Simulation summary

At the rev-vdW-DF2 level, ordered YSi0.25Ge0.75 (space group No. 8) shows a mean density of states in a window of roughly ±0.4 eV centred on EF of 0.529 states/eV per atom.

According to DFT (r2SCAN), Li2ClBr (space group P-4m2) has a frequency of the lowest Γ-point optical mode (negative values denote imaginary frequencies) of 89.06 cm^-1, a mean clamped-ion dielectric constant of 2.537, a long-wavelength refractive index n∞ averaged over polarisation directions of 1.593 and a ne − no of -0.001.

According to DFT (r2SCAN), ZnTa3B8 (space group No. 191) has an average volume per atom of 9 Å^3/atom.

At the PET-OMat-S+D3(BJ) (machine-learned potential) level, MgAl2Se4 (space group R-3m) shows a frequency of the lowest Γ-point optical mode (negative values denote imaginary frequencies) of 40.54 cm^-1.

According to hybrid DFT (HSE06), ordered W0.5Mo0.5SiC2 (space group No. 156) (-1% uniaxial deformation along [0001]) has a calculated energy band gap of 0.0 eV.

At the DFT (r2SCAN) level, Hf3Si3N8 (space group R-3m) shows a frequency of the lowest Γ-point optical mode (negative values denote imaginary frequencies) of 121.5 cm^-1.

At the AFQMC level, zinc-blende CdS (space group F-43m) shows a B0 of 65 GPa. In experiments on CdS (P63mc), the bulk modulus is 61.5 GPa.

At the PBE0 level, Ta2O5 (space group No. 59) (under an applied pressure of 20 GPa) shows a calculated energy band gap of 4.5 eV. Measurements on Ta2O5 (phase not stated) at ambient pressure find a band gap of 3.9 eV.

At the DFT (PBEsol) level, ordered Cs2ZnSn0.5Si0.5 (space group No. 38) shows an average volume per atom of 39 Å^3/atom.

At the DFT (r2SCAN) level, Sc6Sn2C (space group No. 164) shows a mass density of 4.633 g/cm3, an average nearest-neighbor distance ⟨dNN⟩ of 2.440 Å, a unit cell dimension a of 6.385 Å, a length of lattice vector c of 5.270 Å and a mean C-site bond distance (CN = 6) of 2.225 Å.

At the AK13 level, LiNbO3-type ZnSnO3 (+3% uniaxial deformation along [1-100]) shows a calculated energy band gap of 2.1 eV. In the lab, unstrained ZnSnO3 (R3c) shows a band gap of 3.4 eV.

According to hybrid DFT (HSE06), Rb2GeF2Cl4 (space group I4/mmm) has a conduction-band effective mass of 0.66 mₑ.

According to DFT (PBEsol), Y2Ge2O7 (space group P21/m) has a low-frequency dielectric constant of 11.

At the DFT (r2SCAN) level, TaFeNi2 (space group No. 139) shows a mean density of states in a window of roughly ±0.4 eV centred on EF of 0.604 states/eV per atom, a spin polarization near the Fermi level of -44.81 %, a highest phonon frequency at q = 0 for the cell used in the calculation of 268.0 cm^-1 and a largest on-site spin moment of 2.452 Bohr magnetons.

At the DFT (PBEsol) level, HfTi2VN4 (space group P3m1) shows an E_f of -1.6 eV/atom.

According to DFT (PBEsol), YCuGe (space group No. 186) has an average volume per atom of 18 Å^3/atom.